Computed values

According to HSE06, BaPdH2Cl8 (space group P-1) has a theoretical band-gap energy of 2.52 eV.

According to HSE06, vuagnatite (CaAlSiO<sub>4</sub>(OH)) has a theoretical band-gap energy of 7.35 eV.

At the HSE06 level, Fr<sub>2</sub>TiTe<sub>3</sub>O<sub>12</sub> (space group R-3m, #166) shows a theoretical band-gap energy of 3.27 eV.

At the HSE06 level, Ba2CuMgNi2F14 (space group P-1) shows a theoretical band-gap energy of 0.50 eV.

According to HSE06, BaZnSn intermetallic (space group P-6m2, #187) has a theoretical band-gap energy of 0.00 eV.

At the r2SCAN level, ScTiSnN (scandium titanium tin nitride) (space group P-3m1, #164) shows a theoretical band-gap energy of 0.00 eV.

According to HSE06, Rb2CrI6 (space group Fm-3m) has a theoretical band-gap energy of 0.00 eV.

At the r2SCAN level, Rb<sub>2</sub>Hg(HF<sub>2</sub>)F<sub>4</sub> (space group C2/m, #12) shows a theoretical band-gap energy of 1.05 eV.

At the HSE06 level, Yb<sub>3</sub>P<sub>6</sub>O<sub>6</sub>N<sub>8</sub> (space group P-3, #147) shows a theoretical band-gap energy of 3.15 eV.

According to HSE06, YPu3Te4 (space group Cmmm) has a theoretical band-gap energy of 0.00 eV.

At the HSE06 level, Li2MnBr4 (space group Cmmm) shows a theoretical band-gap energy of 4.52 eV.

At the HSE06 level, KLiAgCl<sub>3</sub> (potassium lithium silver chloride) (space group P2<sub>1</sub>/m, #11) shows a theoretical band-gap energy of 4.35 eV.

According to HSE06, Cs<sub>2</sub>Cd<sub>2</sub>Se<sub>2</sub>S (space group C2/m, #12) has a theoretical band-gap energy of 2.37 eV.

At the HSE06 level, GaO$_{6}$Sr$_{2}$W (space group P2$_{1}$/c, monoclinic) shows a theoretical band-gap energy of 1.42 eV.

At the HSE06 level, Cs2RbF3 (space group I4/mmm) shows a theoretical band-gap energy of 7.22 eV.

At the r2SCAN level, VFeCoSn intermetallic (space group F-43m, #216) shows a theoretical band-gap energy of 0.00 eV.

At the HSE06 level, BaMn2Fe4O11 (space group Cc) shows a theoretical band-gap energy of 2.47 eV.

According to HSE06, CeOS (space group P4/nmm, #129) has a theoretical band-gap energy of 0.95 eV.

According to HSE06, RbGeCl5 (space group Imm2) has a theoretical band-gap energy of 4.12 eV.

At the HSE06 level, Ba$_{2}$Li$_{2}$Se$_{5}$U (space group C2/m, monoclinic) shows a theoretical band-gap energy of 2.19 eV.

According to HSE06, Ni7Pd (space group P-6m2) has a theoretical band-gap energy of 0.00 eV.

According to HSE06, Ni2(dobdc) (C<sub>8</sub>H<sub>2</sub>Ni<sub>2</sub>O<sub>6</sub>) has a theoretical band-gap energy of 2.88 eV.

According to r2SCAN, NaMgCuH4 (space group P21/m) has a theoretical band-gap energy of 3.00 eV.

At the HSE06 level, pyrite-type PbO<sub>2</sub> shows a theoretical band-gap energy of 0.00 eV. As measured, PbO2 (β, P42/mnm) has an optical gap of 1.7 eV.

At the HSE06 level, InSbSe (space group Cm) shows a theoretical band-gap energy of 1.10 eV.

At the HSE06 level, Hf<sub>2</sub>Rh<sub>5</sub>P (hafnium rhodium phosphide) (space group Pbam, #55) shows a theoretical band-gap energy of 0.00 eV.

At the HSE06 level, C<sub>6</sub>H<sub>16</sub>Cl<sub>4</sub>N<sub>4</sub>Pt (space group P2<sub>1</sub>/c, #14) shows a theoretical band-gap energy of 3.14 eV.

According to HSE06, Ra2PoF2 (space group I4/mmm) has a theoretical band-gap energy of 2.60 eV.

At the HSE06 level, CsRb<sub>2</sub>K<sub>2</sub>ReO<sub>6</sub> (space group C2/m, #12) shows a theoretical band-gap energy of 3.66 eV.

According to HSE06, MoO$_{4}$P (space group Cmcm, orthorhombic) has a theoretical band-gap energy of 3.63 eV.

At the HSE06 level, Ba<sub>2</sub>GaSn<sub>4</sub> intermetallic (space group P2<sub>1</sub>/m, #11) shows a theoretical band-gap energy of 0.00 eV.

At the HSE06 level, Y<sub>2</sub>SiO<sub>4</sub>Se (space group Pbcm, #57) shows a theoretical band-gap energy of 3.60 eV.